Calculations on cubic ThB<sub>6</sub> [Pm-3m] (biaxially strained by +1.6% in the (001) plane) with MACE-MPA-0 (machine-learned potential) yield a total energy per atom referenced to zero strain of 7.075 meV per atom and an avg. in-plane stress (+ = tension) of 6.918 GPa.